Simulation summary

Crystal; Symmetry; Functional; Remark; Bulk over shear modulus; Longitudinal sound speed [km/s]; Transverse sound speed [km/s]; Mean sound speed [km/s]; Debye temperature [K]; Minimum lattice thermal conductivity [W/(m K)]
trigonal ScPd2AuZn2; P-3m1, trigonal; DFT-r2SCAN; metallic, and in good metals electrons carry most of the heat; 4.87; 4.07; 1.63; 1.85; 220; 0.65
RbNa2Mn3(P2O7)2Cl; C2/c; r²SCAN+U; -; 1.75; 5.67; 3.23; 3.59; 451; 1.2